Calculated properties

- free-standing (100) slab of polar orthorhombic (Pca21) Hf0.5Zr0.5O2 with 4 cation layers, polar axis c, Hf and Zr in alternate planes, with 2 H2O taken up on each face per 26 Å² cell: r²SCAN+rVV10 (remark: not checked against measurements) mean bond length of H2O bound to 1 cation (at the polarization's positive face) 2.31 Å, mean Bader charge of H2O bound to 1 cation (at the polarization's positive face) 0.02 e